According to SevenNet-l3i5 (machine-learned potential), perovskite-type RbNbO3 in Amm2 (remark: without LO-TO splitting) has a highest phonon wavenumber at q = 0 (without LO–TO splitting) of 640 1/cm.
At the DFT (PBEsol) level, B2 CoFe (remark: without LO-TO splitting) shows a highest phonon wavenumber at q = 0 (without LO–TO splitting) of 258 1/cm.
According to DFT (PBEsol), defect chalcopyrite HgAl2Se4 in I-4, #82 (remark: without LO-TO splitting) has a highest phonon wavenumber at q = 0 (without LO–TO splitting) of 372 1/cm.
According to SevenNet-0 (machine-learned potential), Zr2Ti2VN5 in R-3m (remark: without LO-TO splitting) has a highest phonon wavenumber at q = 0 (without LO–TO splitting) of 535 1/cm.